Formula & Case & Functional & Remark & Result \\
\hline
oxidative addition of NH$_3$ to Rh(hfac)(CO)$_2$ in the gas phase, giving RhH(hfac)(NH$_2$)(CO)$_2$ & hfac: hexafluoroacetylacetonate & ωB97M-V//ωB97X-D3(BJ) & this method missed its lab check on transition metals' reaction enthalpies & reaction enthalpy at 298 K 113.6 kJ/mol; Gibbs energy of reaction at 100 °C and 1 bar 167.7 kJ/mol; Gibbs energy of reaction at 200 °C and 1 bar 182.3 kJ/mol; Gibbs energy of reaction at 300 °C and 1 bar 196.6 kJ/mol; Gibbs energy of reaction at 400 °C and 1 bar 210.8 kJ/mol \\
gas-phase reaction SiH(CH$_3$)$_3$ + HBr → SiBr(CH$_3$)$_3$ + H$_2$ & - & r2SCAN-D4//ωB97X-D3(BJ) & - & reaction enthalpy at 298 K -103.5 kJ/mol \\
gas-phase reaction of Ta(N(CH$_3$)$_2$)5 with CH$_3$OH to form Ta(N(CH$_3$)$_2$)4(CH$_3$O) and HN(CH$_3$)$_2$ & - & PW6B95-D3(BJ)//ωB97X-D3(BJ) & the same calculation in ωB97M-V missed its lab check on transition metals' reaction enthalpies & reaction enthalpy at 298 K -56.8 kJ/mol \\
vapor-phase conversion of RhCl(PF3) into RhH(PH2)Cl(PF3) via PH3 oxidative addition & - & CCSD(T)//ωB97X-D3(BJ) & the same calculation in ωB97M-V missed its lab check on transition metals' reaction enthalpies; a species has a lower, rearranged form & reaction enthalpy at 298 K -166.5 kJ/mol \\
gas-phase reaction PtF$_5$I + HI → PtF$_4$I$_2$ + HF & - & PBE0-D3(BJ)//ωB97X-D3(BJ) & the same calculation in ωB97M-V missed its lab check on transition metals' reaction enthalpies; strong spin-orbit coupling is left out & reaction enthalpy at 298 K -140.9 kJ/mol \\
vapor-phase conversion of Ir(CH$_2$CHCH$_2$)(CO)$_2$ into IrH(CH$_2$CHCH$_2$)(CH$_3$)(CO)$_2$ via CH$_4$ oxidative addition & - & PBE0-D3(BJ)//ωB97X-D3(BJ) & the same calculation in ωB97M-V missed its lab check on transition metals' reaction enthalpies & reaction enthalpy at 298 K 46.4 kJ/mol \\
the gas-phase ligand exchange Rh(CH2CHCH2)(CO)2 + GeH4 → RhH(CO)2 + GeH3CH2CHCH2 & - & PBE0-D3(BJ)//ωB97X-D3(BJ) & not checked against measurements & reaction enthalpy at 298 K 127.8 kJ/mol \\
the gas-phase abstraction SiCl(CH3)3 + F → SiCl(CH2)(CH3)2 + HF & - & ωB97M-V//ωB97X-D3(BJ) & - & reaction enthalpy at 298 K -134.3 kJ/mol; Gibbs energy of reaction at 100 °C and 1 bar -146.5 kJ/mol; Gibbs energy of reaction at 200 °C and 1 bar -149.7 kJ/mol; Gibbs energy of reaction at 300 °C and 1 bar -153.0 kJ/mol; Gibbs energy of reaction at 400 °C and 1 bar -156.2 kJ/mol \\